Computed values

At the HSE06 level, the B$_{\mathrm{Si}}$–B$_{\mathrm{Si}}$ complex in β-Si$_{3}$N$_{4}$ (in its lowest form at each charge) (remark: the pair may not be bound; its two charges lie on unlike sites or axes; not checked against measurements) shows a double acceptor level (2-/-) above E$_{v}$ of 1.91 eV, a shift per unit pressure of the (-1/-2) defect level measured from the valence band edge, E$_{T}$ − E$_{V}$ of -2 meV/GPa and a pressure coefficient of the energy separation from the (-1/-2) level up to the CBM of 16 meV/GPa. According to r2SCAN with HSE06 band edges, Gd on Si's site in ZrSiO4 (I41/amd) (remark: the carriers may be the host's own; a charge may not be stable; the host's gap may be too narrow; the carriers probably lie mostly on the host's atoms; this method missed its lab check; 4f levels left out) has a triple donor level (2+/3+) above E$_{v}$ of 0.38 eV and a triple donor level (2+/3+) below E$_{c}$ of 6.07 eV. At the DD-r2SCAN level, N on Si's site in zinc-blende SiGe (F-43m) (an ordered alloy, in its lowest form at each charge) (remark: the same atoms are lower as another defect; not checked against measurements) shows an acceptor level (-/0) above E$_{v}$ of 0.78 eV, a shift per unit pressure of the (0/-1) defect level measured from the valence band edge, E$_{T}$ − E$_{V}$ of 19 meV/GPa and a pressure coefficient of the energy separation from the (0/-1) level up to the CBM of -36 meV/GPa. At the G0W0 from r2SCAN + r2SCAN relaxation energies level, the Ru$_{\mathrm{i}}$ defect in GaAs (remark: a lower state may be missing; spin-orbit coupling matters here, and is left out; less sure for a partly filled d or f shell; a charge may not be stable; not converged with the cell's size; not checked against measurements) shows a double donor level (+/2+) above E$_{v}$ of 0.40 eV. At the dielectric-dependent range-separated hybrid r2SCAN level, Ag substitutional at the Pt site of freestanding single-layer 1T-PtSe$_{2}$ (remark: depends on the cell's size; such values missed their lab check) shows a double acceptor level (2-/-) above E$_{v}$ of 2.57 eV, a double acceptor level (2-/-) below E$_{c}$ of -0.09 eV and an ε(-1/-2) − E$_{vac}$ of -3.88 eV. According to HSE06, the Si$_{\mathrm{i}}$ defect in GaN (remark: a lower state may be missing; the host's gap may be too narrow; this method missed its lab check) has a transition level (2+/4+) above E$_{v}$ of 1.58 eV, a transition level (2+/4+) below E$_{c}$ of 1.63 eV, a transition level (0/2+) above E$_{v}$ of 2.91 eV and a transition level (0/2+) below E$_{c}$ of 0.31 eV. According to HSE06, the Ir$_{\mathrm{i}}$ defect in Si (net spin 1 μB at charge 0 and 0 μB at charge -1) has an acceptor level (-/0) above E$_{v}$ of 0.63 eV and an acceptor level (-/0) below E$_{c}$ of 0.51 eV. According to HSEsol, the H$_{\mathrm{i}}$–O$_{\mathrm{i}}$ complex in α-quartz SiO$_{2}$ (P3$_{2}$21, trigonal) (in its lowest form at each charge) (remark: not checked against measurements) has an acceptor level (-/0) above E$_{v}$ of 2.76 eV, a shift per unit pressure of the (0/-1) defect level measured from the valence band edge, E$_{T}$ − E$_{V}$ of 10 meV/GPa and a pressure coefficient of the energy separation from the (0/-1) level up to the CBM of 94 meV/GPa. At the HSE06 level, the H$_{\mathrm{i}}$–O$_{\mathrm{i}}$ complex in HfZrO$_{4}$ (Pc, monoclinic) (an ordered alloy, in its lowest form at each charge) (remark: not checked against measurements) shows a transition level (-/+) above E$_{v}$ of 1.99 eV, a shift per unit pressure of the (+1/-1) defect level measured from the valence band edge, E$_{T}$ − E$_{V}$ of 3 meV/GPa and a pressure coefficient of the energy separation from the (+1/-1) level up to the CBM of 8 meV/GPa. At the r2SCAN+rVV10 with spin–orbit coupling level, substitutional N on the Se site in freestanding 2H-WSe$_{2}$ monolayer (remark: such values missed their lab check) shows an acceptor level (-/0) above E$_{v}$ of 0.47 eV, an acceptor level (-/0) below E$_{c}$ of 0.94 eV and an ε(0/-1) − E$_{vac}$ of -4.62 eV. At the DD-RSH-CAM level, Rh on In's site in bixbyite In2O3 (Ia-3) (on the 8a site with 6 O neighbours at a mean 2.18 Å) (remark: less sure for a partly filled d or f shell; the host's gap may be too wide) shows a donor level (0/+) above E$_{v}$ of 1.99 eV and a donor level (0/+) below E$_{c}$ of 1.69 eV. According to G0W0 from r2SCAN + r2SCAN relaxation energies, the Se$_{\mathrm{O}}$ defect in α-Al$_{2}$O$_{3}$ (remark: a charge may not be stable; an unsure finite-size correction; the carriers may be the host's own; the host's gap may be too narrow; not converged with the cell's size; not checked against measurements) has a transition level (5+/6+) above E$_{v}$ of 0.63 eV. At the r2SCAN with HSE06 band edges + a hydrogenic model with r2SCAN's band mass level, the Zn$_{\mathrm{Ga}}$ defect in GaP (remark: this method missed its lab check) shows an acceptor level (-/0) above E$_{v}$ of 0.06 eV and an acceptor level (-/0) below E$_{c}$ of 2.20 eV. In experiments on GaP (F-43m), the defect level above the valence band is 0.07 eV (for Zn, acceptor, approximate). In experiments on GaP (zincblende, F-43m), the defect level above the valence band is 0.0697 eV (for Zn, acceptor, Ga site). At the DD-r2SCAN level, the Vac$_{\mathrm{C}}$ defect in C (Fd$\bar{3}$m, cubic) (net spin 3 μB at charge -1 and 2 μB at charge -2) shows a double acceptor level (2-/-) above E$_{v}$ of 4.99 eV and a double acceptor level (2-/-) below E$_{c}$ of 0.59 eV. At the G0W0 from r2SCAN + r2SCAN relaxation energies level, the Nb$_{\mathrm{Zr}}$ defect in ZrO$_{2}$ (Pca2$_{1}$, orthorhombic) (remark: less sure for a partly filled d or f shell; the host's gap may be too narrow; not converged with the cell's size; not checked against measurements) shows a donor level (0/+) above E$_{v}$ of 3.97 eV. At the r2SCAN+rVV10 with HSE06 band edges level, the Hf$_{\mathrm{Mo}}$ defect in 2H-MoSe$_{2}$ (P6$_{3}$/mmc, hexagonal) (remark: spin-orbit coupling matters here, and is left out; less sure for a partly filled d or f shell; a lower state may be missing) shows an acceptor level (-/0) above E$_{v}$ of 0.33 eV and an acceptor level (-/0) below E$_{c}$ of 1.06 eV. At the r2SCAN with HSE06 band edges level, interstitial F in β-Ga2O3 (C2/m) (remark: a lower state may be missing; the guest may have taken a host atom's site; the host's gap may be too narrow; the carriers probably lie mostly on the host's atoms) shows a double donor level (+/2+) above E$_{v}$ of 0.98 eV, a double donor level (+/2+) below E$_{c}$ of 3.22 eV, a transition level (-/+) above E$_{v}$ of 1.81 eV and a transition level (-/+) below E$_{c}$ of 2.39 eV. According to r2SCAN with HSE06 band edges, the Se$_{\mathrm{O}}$ defect in rutile TiO$_{2}$ (P4$_{2}$/mnm, tetragonal) (remark: the host's gap is unsure) has a transition level (0/4+) above E$_{v}$ of 2.26 eV and a transition level (0/4+) below E$_{c}$ of 1.12 eV. At the r²SCAN level, the Zn$_{\mathrm{Al}}$–Vac$_{\mathrm{N}}$ complex in AlN (in its lowest form at each charge) (remark: not checked against measurements) shows a donor level (0/+) above E$_{v}$ of 0.93 eV, a shift per unit pressure of the (+1/0) defect level measured from the valence band edge, E$_{T}$ − E$_{V}$ of -30 meV/GPa and a pressure coefficient of the energy separation from the (+1/0) level up to the CBM of 72 meV/GPa. At the G0W0 from r2SCAN + r2SCAN+rVV10 relaxation energies level, interstitial C in rhombohedral Bi2Te3 (R-3m) (remark: a lower state may be missing; spin-orbit coupling matters here, and is left out; a charge may not be stable; not converged with the cell's size; not checked against measurements) shows a transition level (3+/4+) above E$_{v}$ of 0.18 eV and a triple donor level (2+/3+) above E$_{v}$ of 0.13 eV. According to dielectric-dependent range-separated hybrid r2SCAN, substitutional Pb on the W site in freestanding 2H-WS$_{2}$ monolayer (remark: such values missed their lab check) has a double acceptor level (2-/-) above E$_{v}$ of 2.47 eV, a double acceptor level (2-/-) below E$_{c}$ of 0.45 eV and an ε(-1/-2) − E$_{vac}$ of -3.96 eV. At the r2SCAN+rVV10 with spin–orbit coupling level, the H interstitial embedded within the layer of free-standing monolayer InSe (remark: one charge is never the lowest in HSE06 (negative U); such values missed their lab check) shows a donor level (0/+) above E$_{v}$ of 1.45 eV, a donor level (0/+) below E$_{c}$ of 0.60 eV, an ε(+1/0) − E$_{vac}$ of -4.79 eV, an acceptor level (-/0) above E$_{v}$ of 1.14 eV, an acceptor level (-/0) below E$_{c}$ of 0.90 eV and an ε(0/-1) − E$_{vac}$ of -5.10 eV. According to G0W0 from r2SCAN + r2SCAN+rVV10 relaxation energies, the Si$_{\mathrm{i}}$ defect in AlSb (remark: a lower state may be missing; spin-orbit coupling matters here, and is left out; a charge may not be stable; not converged with the cell's size; not checked against measurements) has a transition level (2-/0) above E$_{v}$ of 1.58 eV. According to r2SCAN+rVV10 with spin–orbit coupling, substitutional Pt on the Mo site in freestanding 2H-MoS$_{2}$ monolayer (remark: such values missed their lab check) has a double donor level (+/2+) above E$_{v}$ of -0.69 eV, a double donor level (+/2+) below E$_{c}$ of 2.42 eV, an ε(+2/+1) − E$_{vac}$ of -6.81 eV, a double acceptor level (2-/-) above E$_{v}$ of 2.27 eV, a double acceptor level (2-/-) below E$_{c}$ of -0.55 eV and an ε(-1/-2) − E$_{vac}$ of -3.85 eV.